r2SCAN meta-GGA predicts that tetragonal Ga4La2Pd3Sn [P-4m2, no. 115] has a length of lattice vector a of 4.362 Å and a lattice parameter c of 10.74 Å. r²SCAN+D3(BJ) gives a two-dimensional crystal of monoclinic Se2Te [C2/m, no. 12] (1 layer) an average nearest-neighbor distance of 2.515 Å, a thickness d from the bottommost to the topmost atom of 1.804 Å, a length of lattice vector a of 3.930 Å and a unit cell dimension b of 5.150 Å. vdW-DF2 predicts that the (100) facet of tetragonal IrLaPRhSn [P4/nmm, no. 129] (6.2 Å film) has a calculated bandgap energy of 0.00 eV. r2SCAN meta-GGA predicts that silver on the niobium site in trigonal NbS [P3m1, no. 156] (1 in 18) has a length of lattice vector a of 3.310 Å, a lattice parameter c of 3.335 Å, a mean dopant–neighbour distance over the 6 closest atoms of 2.612 Å and a relative change in mean atomic volume of 1.227 %. HISS predicts that the (010) surface of Zr2Ta2MoC5 [Imm2] (6.8 Å film) has an E_vac − EF of 3.40 eV. HSE06 hybrid DFT gives the (100) facet of orthorhombic Ge2NiY [Cmcm, no. 63] (10.1 Å film) a density of states N(E) averaged over approximately EF ± 0.2 eV of 0.427 states/eV per atom. r²SCAN+rVV10 gives the (10-10) facet of hexagonal FeGa3Ge2La3 [P-62m, no. 189] (6.2 Å film) a surface energy of 1.17 J m⁻². HSE06+D3 gives a sheet of Mo2Se3Te [P2/m] (2 layers) an energy of cleavage of 0.36 J m⁻². BEEF-vdW gives monoclinic Cl3MoO [C2, no. 5] a largest on-site spin moment of 0.785 Bohr magnetons. vdW-DF3-opt2 gives cubic O2W [Fm-3m, no. 225] a calculated bandgap energy of 0.00 eV. DFT (PBEsol) gives monoclinic LiNa4O5Sb [Cm, no. 8] (remark: doubtful) a direction-averaged hole mass mh (harmonic mean) of 6.375 m_e. vdW-DF2 predicts that tetragonal Hf3Zn2 [P4/mmm, no. 123] has a density of states N(E) averaged over approximately EF ± 0.2 eV of 0.618 states/eV per atom.